Computed values

With r²SCAN+U, we obtain for O7P2V in C2/c, No. 15 (at 300 K) a phonon frequency below which 50% of the heat is carried for a grain size of 100 nm of 93 cm-1 and a phonon frequency below which 90% of the heat is carried for a grain size of 100 nm of 455 cm-1. Calculations on BiGa2S4 in P4/nnc, No. 126 (at 600 K) with r2SCAN yield a phonon frequency below which 50% of the heat is carried for a grain size of 100 nm of 46 cm-1 and a phonon frequency below which 90% of the heat is carried for a grain size of 100 nm of 122 cm-1. Calculations on MnRuSnTa in F-43m, No. 216 (at 600 K) with r2SCAN yield a phonon frequency below which 50% of the heat is carried for a grain size of 100 nm of 107 cm-1 and a phonon frequency below which 90% of the heat is carried for a grain size of 100 nm of 207 cm-1. With r2SCAN, we obtain for KMgH3 in Pm-3m (at 300 K) a phonon frequency below which 50% of the heat is carried for a grain size of 100 nm of 118 cm-1 and a phonon frequency below which 90% of the heat is carried for a grain size of 100 nm of 286 cm-1. Calculations on BaO12Sn4Zn3 in Im-3, No. 204 (at 600 K) with r2SCAN yield a phonon frequency below which 50% of the heat is carried for a grain size of 100 nm of 95 cm-1 and a phonon frequency below which 90% of the heat is carried for a grain size of 100 nm of 270 cm-1. With r2SCAN, we obtain for barium gallate (BaGa2O4) in Cc, No. 9 (at 600 K) a phonon frequency below which 50% of the heat is carried for a grain size of 100 nm of 48 cm-1 and a phonon frequency below which 90% of the heat is carried for a grain size of 100 nm of 243 cm-1. With r²SCAN+U, we obtain for GeHfNi2O6 in R3, No. 146 (at 300 K) a phonon frequency below which 50% of the heat is carried for a grain size of 100 nm of 87 cm-1 and a phonon frequency below which 90% of the heat is carried for a grain size of 100 nm of 215 cm-1. Calculations on Al2Ba3P4 in Pnma, No. 62 (at 300 K) with r²SCAN+rVV10 yield a phonon frequency below which 50% of the heat is carried for a grain size of 100 nm of 41 cm-1 and a phonon frequency below which 90% of the heat is carried for a grain size of 100 nm of 208 cm-1. With r2SCAN, we obtain for indium beta-alumina (Al11InO17) (at 600 K) a phonon frequency below which 50% of the heat is carried for a grain size of 100 nm of 145 cm-1 and a phonon frequency below which 90% of the heat is carried for a grain size of 100 nm of 403 cm-1. Calculations on TlTmTe2 in R-3m (at 300 K) with r²SCAN+rVV10 yield a phonon frequency below which 50% of the heat is carried for a grain size of 100 nm of 33 cm-1 and a phonon frequency below which 90% of the heat is carried for a grain size of 100 nm of 115 cm-1. With r2SCAN, we obtain for Ba2F7Y in P21/c, No. 14 (at 300 K) a phonon frequency below which 50% of the heat is carried for a grain size of 100 nm of 42 cm-1 and a phonon frequency below which 90% of the heat is carried for a grain size of 100 nm of 146 cm-1. Calculations on A-site-ordered spinel Cr4CuGaS8 (at 600 K) with r2SCAN yield a phonon frequency below which 50% of the heat is carried for a grain size of 100 nm of 74 cm-1 and a phonon frequency below which 90% of the heat is carried for a grain size of 100 nm of 164 cm-1.